single Cl-for-O substitution in amorphous-phase InGaZnO₄ by r²SCAN (remark: a learned potential made the glass; not checked against measurements) -> standard deviation over sites of the reaction energy of filling the O vacancy (from ½Cl2, charge 0 when empty and +1 when filled, Fermi level at the conduction band minimum) 0.63 eV
Cl on O's site in amorphous In-Ga-Zn oxide (In:Ga:Zn = 1:1:2) by HISS (remark: a learned potential made the glass; not checked against measurements) -> standard deviation over sites of the reaction energy of filling the O vacancy (from ½Cl2, charge +2 when empty and +1 when filled, Fermi level at the conduction band minimum) 0.90 eV
O-site Cl dopant in amorphous InGaZnO (In/Ga/Zn = 10/1/1) by DD-PBE0 (remark: a learned potential made the glass; not checked against measurements; the sites that gave a value needn't be typical) -> standard deviation over sites of the reaction energy of filling the O vacancy (from ½Cl2, charge 0 when empty and +1 when filled, Fermi level at the conduction band minimum) 0.95 eV, standard deviation over sites of the reaction energy of filling the O vacancy (from ½Cl2, charge +2 when empty and +1 when filled, Fermi level at the conduction band minimum) 0.28 eV
F-doped amorphous Ga-Zn-O (one F_O, Ga:Zn = 5:1) by r²SCAN (remark: a learned potential made the glass; not checked against measurements; the sites that gave a value needn't be typical) -> standard deviation over sites of the reaction energy of filling the O vacancy (from ½F2, charge 0 when empty and +1 when filled, Fermi level at the conduction band minimum) 0.57 eV, standard deviation over sites of the reaction energy of filling the O vacancy (from ½F2, charge +2 when empty and +1 when filled, Fermi level at the conduction band minimum) 0.39 eV
O-site F dopant in amorphous InGaZnO (In/Ga/Zn = 5/1/3) by HSE (remark: a learned potential made the glass; not checked against measurements; the sites that gave a value needn't be typical) -> standard deviation over sites of the reaction energy of filling the O vacancy (from ½F2, charge +2 when empty and +1 when filled, Fermi level at the conduction band minimum) 0.36 eV